First-principles data

| Formula | Space group | Case | Functional | Remark | Formation energy [eV] |
|---|---|---|---|---|---|
| ScPtPdZn | I-4m2, #119 | neutral platinum monovacancy, 32-atom host supercell, chemical potentials taken from the elemental phases | r²SCAN | - | 2.54 |
| Ta6Mo5Co | Immm | neutral Mo vacancy (site 3 of 3), 24-atom cell, from the pure elements | HSE | doubtful: it includes the strain energy of another functional's geometry | 3.13 |
| Sn4Ge3Si9 | Pm, #6 | neutral germanium monovacancy (next to 2 Ge, 1 Si and 1 Sn), 32-atom host supercell, chemical potentials taken from the elemental phases | MACE-MPA-0 (machine-learned potential) | - | 1.13 |
| ScNi2Au | P4/mmm, #123 | neutral scandium antisite on the gold site, 32-atom host supercell, chemical potentials taken from the elemental phases | HSE | doubtful: it includes the strain energy of another functional's geometry | 1.16 |
| Ca2Cu2AsSb | P-6m2, #187 | neutral hydrogen interstitial defect, 24-atom host supercell, chemical potentials taken from the elemental phases | optB88-vdW | doubtful: it includes the strain energy of another functional's geometry | 0.25 |
| Sb2SnSe5 | P1, #1 | neutral selenium monovacancy (site 1 of 5), 32-atom host supercell, chemical potentials taken from the elemental phases | vdW-DF2 | doubtful: it includes the strain energy of another functional's geometry | 0.55 |
| NbW2MoS8 | Pmm2, #25 | neutral tungsten monovacancy (site 1 of 2), 24-atom host supercell, chemical potentials taken from the elemental phases | MACE-MPA-0 (machine-learned potential) | doubtful: it includes the strain energy of another functional's geometry | 4.42 |
| FrAgF5 | C2/m, #12 | neutral fluorine monovacancy (site 2 of 3), 28-atom host supercell, chemical potentials taken from the elemental phases | r2SCAN+SOC | doubtful: it includes the strain energy of another functional's geometry | 1.51 |
| In2Ga3P5 | C2, #5 | neutral phosphorus monovacancy (site 1 of 3), 30-atom host supercell, chemical potentials taken from the elemental phases | r²SCAN | - | 3.28 |
| La4Zn2In | R-3m, #166 | neutral indium antisite on the lanthanum site (10-fold site), 28-atom host supercell, chemical potentials taken from the elemental phases | r²SCAN | - | 0.13 |
| HgZn2SSe2 | Cm, #8 | neutral zinc antisite on the mercury site, 36-atom host supercell, chemical potentials taken from the elemental phases | GGA-PBEsol | - | -0.97 |
| CuCdAlS3 | Cm | neutral S vacancy (next to 2 Al, 1 Cd and 1 Cu), 36-atom cell, from the pure elements | r²SCAN | - | 3.90 |
| In6P5As | C2, #5 | neutral indium monovacancy (site 1 of 3), 36-atom host supercell, chemical potentials taken from the elemental phases | MACE-MPA-0 (machine-learned potential) | - | 2.67 |
| CaBi2ZrO6 | R3 | neutral O vacancy (4-fold site), 30-atom cell, from the pure elements | GGA-PBEsol | - | 4.21 |
| Zr4C2SbS | P-6m2, #187 | neutral zirconium monovacancy (site 2 of 2), 32-atom host supercell, chemical potentials taken from the elemental phases | mBEEF | doubtful: it includes the strain energy of another functional's geometry | 4.01 |
| Hf5Fe2Au | I4/mcm | neutral Fe-on-Au antisite, 32-atom cell, from the pure elements | LDA | doubtful: it includes the strain energy of another functional's geometry | 1.65 |